{"formula": "tetragonal Cs2CuAuCl6 (cesium copper gold chloride)", "sg": "I4/mmm, #139", "case": "fluorine replacing chlorine (next to 1 Au), 1 of 18 replaced", "xc": "DFT-r2SCAN", "energy of substitution [eV]": -0.99}
{"formula": "cubic Ta-Nb-W-Ru compound TaNbWRu(110)", "sg": "F-43m, #216", "case": "4.5 Å slab", "xc": "DFT-PBEsol", "workfunction [eV]": 4.49}
{"formula": "Zr2Nb2Fe4AsP3", "sg": "Pm", "xc": "DFT (LDA)", "remark": "doubtful: it includes the strain energy of another functional's geometry", "formation energy from the elements [eV per atom]": -1.06}
{"formula": "BaCrO4", "sg": "Cmcm", "experiment": "BaCrO4 (Pnma): band gap = 2.63 eV", "xc": "DFT-HSE06", "computed E_gap [eV]": 4.15}